Co₃Mn (P6̄m2) by PET-OMat-S (machine-learned potential) → average volume per atom 10.6 Å³/atom